{"formula": "Al4TeSeS2", "sg": "P3m1", "xc": "optB88-vdW", "computed band gap [eV]": 0.41}
{"formula": "tetragonal WVN₂", "sg": "P4/mmm", "xc": "AM05", "computed band gap [eV]": 0.00}
{"formula": "cubic SrSnO₃", "case": "at 3 gigapascals", "xc": "PBEsol", "computed band gap [eV]": 1.09, "observed": "SrSnO3 (Pnma): optical gap = 3.88 eV (298 K, direct allowed, undoped sample, UV-visible absorption)"}
{"formula": "orthorhombic BaGe", "sg": "Cmcm", "case": "constrained to the BaPb lattice", "xc": "LDA", "computed band gap [eV]": 0.00}
{"formula": "La2TiO5", "sg": "Pnma", "xc": "AM05", "computed band gap [eV]": 3.32}
{"formula": "θ-Al₂O₃", "xc": "HSE06@PBE", "computed band gap [eV]": 6.67, "observed": "band gap = 7.4 eV (θ)"}
{"formula": "rhombohedral ordered AlIn₀.₅Ga₀.₅O₃", "sg": "R3", "case": "at 2 gigapascals", "xc": "HSE06@PBE", "computed band gap [eV]": 4.99}
{"formula": "monoclinic BeCd₂HgTe₄", "sg": "Pm", "xc": "PBE0@PBE", "computed band gap [eV]": 1.97}
{"formula": "monoclinic ZrMoS₅", "sg": "Pm", "xc": "r²SCAN", "computed band gap [eV]": 0.00}
{"formula": "FePdAs2Se2", "sg": "P21", "xc": "RPBE", "computed band gap [eV]": 0.29}
{"formula": "tetragonal Pb₂TiSnO₆", "sg": "I4mm", "xc": "LDA", "computed band gap [eV]": 2.41}
{"formula": "orthorhombic Mg₃B₅C", "sg": "Amm2", "case": "+1.2% (010) biaxial strain", "xc": "AM05", "computed band gap [eV]": 0.00}
{"formula": "rock-salt NaBr", "sg": "Fm-3m", "xc": "HSE06", "computed band gap [eV]": 5.44, "observed": "band gap = 7.5 eV (rock-salt, approximate)"}
{"formula": "PbSi4Ge5", "sg": "I-4m2", "xc": "PBE", "computed band gap [eV]": 0.00}
{"formula": "Sc2GeSiO7", "sg": "Cm", "xc": "PBEsol0", "computed band gap [eV]": 7.10}
{"formula": "Pb2HfZrO6", "sg": "I4mm", "case": "at 5 GPa", "xc": "PBEsol", "computed band gap [eV]": 2.15}